First-principles data

aluminum substituted for silicon at the (113) twin boundary in C54-structured TiSi$_2$ (A = 0.72 nm² per solute, unit cell set with c > b > a) was studied in r2SCAN meta-GGA (remark: not checked against measurements), where its segregation energy at the most stable site, relative to a substitutional site in bulk TiSi$_2$ (negative = favorable segregation) equals -0.69 eV.